Computed values

formula & space group & method & result & expt. \\
\hline
Rb2NaAl2(PO4)3 & P21/c & r2SCAN shifted to the HSE06 gap & n(0) 1.54; ε$_{∞}$ 2.37; index of refraction n for 589 nm light 1.55; zero-frequency electronic birefringence Δn(0) 0.008; Δn(589 nm) 0.008; Abbe's number 85 & - \\
Ba$_{2}$N$_{2}$At & C2/c & r2SCAN+rVV10 & density of states at the Fermi energy including spin-orbit interaction 0.33 per eV per atom & - \\
CoPaLi$_{2}$H$_{8}$ & P2/m & r²SCAN & CIELAB lightness L* 43; colour parameter a* 1; color parameter b* -12; metric chroma C*$_{ab}$ 12 & - \\
MgCrN2 & P63/mmc & r2SCAN shifted to the HSE06 gap & index of refraction at 589 nm for light polarized perpendicular to the c-axis 5.01; refractive index at 589 nm for light polarized along c 3.10 & - \\
Sr2CoTiO6 & Fm-3m & r2SCAN+U & maximum local spin magnetic moment μ$_{spin}$ within a sphere 0.96 μ_B & - \\
SnIn$_{2}$La$_{2}$ & C2/m & r²SCAN & average volume of lanthanum atoms by Bader partitioning 26.7 Å3; average volume of indium atoms by Bader partitioning 33.1 Å3; average volume of tin atoms by Bader partitioning 34.8 Å3 & - \\
KNaZnS2 & C2/c & r2SCAN+rVV10 & average volume of potassium atoms by Bader partitioning 23.1 Å3; average volume of sodium atoms by Bader partitioning 9.4 Å3; average volume of zinc atoms by Bader partitioning 14.1 Å3; average volume of sulfur atoms by Bader partitioning 36.8 Å3 & - \\
AuLa$_{4}$Te$_{2}$Se & P2/m & r2SCAN+rVV10 & average volume of lanthanum atoms by Bader partitioning 24.0 Å3; average volume of gold atoms by Bader partitioning 38.3 Å3; average volume of tellurium atoms by Bader partitioning 41.8 Å3; average volume of selenium atoms by Bader partitioning 33.9 Å3 & - \\
TiPdZn & P63/mmc & r²SCAN & 3d-projected local density of states at the Fermi level per eV per titanium atom 0.92; 4d-projected local density of states at the Fermi level per eV per palladium atom 0.17; 3d-projected local density of states at the Fermi level per eV per zinc atom 0.008 & - \\
SrRu2AsP & I4mm & r²SCAN & stiffness coefficient c$_{11}$ 215 GPa; stiffness coefficient c$_{12}$ 89.4 GPa; stiffness coefficient c$_{13}$ 58.2 GPa; stiffness coefficient c$_{33}$ 83.1 GPa; stiffness coefficient c$_{44}$ 32.1 GPa; stiffness coefficient c$_{66}$ 109 GPa & - \\
LaCa$_{3}$Te$_{4}$ & Cmmm & r2SCAN+rVV10 & R at λ = 450 nm 23 %; R at λ = 550 nm 18 %; R at λ = 633 nm 14 %; R at λ = 650 nm 13 % & - \\
MnP-type PtGe & Pnma & r²SCAN & average Bader charge of Pt -0.63 e; average Bader charge of Ge 0.63 e & - \\
ordered LaZn$_{2}$In$_{1.5}$Ga$_{0.5}$ & P$\bar{4}$m2 & r²SCAN & D(E$_{F}$) 0.30 per eV per atom & - \\
Ba8Bi3AsBr4 & R-3m & r2SCAN+rVV10 & average Bader charge of Ba 1.35 e; average Bader charge of Bi -1.79 e; average Bader charge of As -1.90 e; average Bader charge of Br -0.88 e & - \\
Ru$_{4}$V$_{3}$Ta & R$\bar{3}$m & r2SCAN + SOC & orbital magnetic moment of tantalum with spins along c -0.003 μ_B; m$_{orb}$(Ta) for M ∥ a -0.006 μ_B & - \\
Sc2Ni4ZnGa3 & P-4m2 & r²SCAN & D(E$_{F}$) 0.45 per eV per atom & - \\
Al$_{2}$O$_{3}$ (aluminum(III) oxide) & P$\bar{3}$1c & r²SCAN & shear modulus 140 GPa; modulus of elasticity in tension 344 GPa; ν 0.23; ρ$_{calc}$ 3.78 g/cm^3; B 206 GPa; universal elastic anisotropy index 0.52 & Al2O3 (R-3c): Poisson's ratio = 0.23 (ceramic, sintered); Al2O3 (corundum, R-3c): bulk modulus = 251 GPa (adiabatic); Al2O3 (phase not stated): shear modulus = 162 GPa (ceramic, high purity), Young's modulus = 390 GPa (filament), density = 3.97 g/cm³ (298 K, fibers) \\
ordered Hf$_{0.5}$Ti$_{0.5}$TaB$_{2}$ & Pmm2 & r²SCAN & number of 2p electrons per boron atom in filled states 2.6; occupied B 2p band centre relative to E$_{F}$ -4.03 eV & - \\
Rh$_{2}$CuF$_{11}$ & Iba2 & r2SCAN+rVV10 & E$_{form}$ -1.62 eV atom⁻¹ & - \\
Sc2Ga2Al & P4/mbm & r²SCAN & theoretical bandgap energy 0.00 eV & - \\
C$_{10}$H$_{14}$N$_{8}$O$_{5}$ & Pmmn & r2SCAN+rVV10 & atomic volume 8.0 A^3/atom & - \\
InMgSc & P6$_{3}$/mmc & r²SCAN & closest Mg–In contact distance 2.80 Å; closest Sc–Mg contact distance 3.24 Å & - \\
AmNaFr$_{2}$Br$_{6}$ & Fm$\bar{3}$m & r2SCAN+rVV10 & net magnetic moment μ 0.60 μ_B/atom & - \\
AuCs$_{3}$Te$_{2}$ & R$\bar{3}$c & r2SCAN+rVV10 & effective mass of electrons 0.38 m0 & - \\
C$_{16}$H$_{28}$Cl$_{2}$N$_{4}$PdS$_{2}$ & P$\bar{1}$ & r2SCAN+rVV10 & atomic volume 9.8 A^3/atom & - \\
Fe$_{4}$LaCa$_{3}$O$_{12}$ & Pm & r2SCAN+U & net magnetic moment μ 0.00 μ_B/atom & - \\
Ba$_{3}$Sb$_{2}$O$_{7}$ & I4/mmm & r²SCAN & number of 2p electrons per oxygen atom in filled states 5.1; occupied O 2p band centre relative to E$_{F}$ -4.66 eV & - \\
NbAsO$_{4}$ & P$\bar{1}$ & r2SCAN+rVV10 & effective mass of electrons 2.30 m0 & - \\
Ti3Ir4Zn & Pmma & r²SCAN & density of states at the Fermi energy including spin-orbit interaction 0.77 per eV per atom; cohesive energy with SOC 5.93 eV atom⁻¹ & - \\
RhWTa$_{4}$ & P4/mmm & r²SCAN & atomic volume 16.9 A^3/atom & - \\
neodymium nickel germanide NdNi2Ge2 & #139 & r²SCAN & shear modulus 54.6 GPa; modulus of elasticity in tension 143 GPa; ν 0.31; ρ$_{calc}$ 8.11 g/cm^3; B 122 GPa; universal elastic anisotropy index 0.22 & - \\
BaMnPO$_{4}$ClF & P2$_{1}$/c & r2SCAN+U shifted to the HSE06 gap & theoretical onset–gap separation (E$_{onset}$ − E$_{gap}$) 0.46 eV; threshold energy for direct absorption of 10 per micrometer 3.55 eV; α$_{dir}$(589 nm) 0.00 per μm; maximum theoretical PV efficiency for a 0.5-micrometer-thick absorber (direct absorption only) 4.2 % & - \\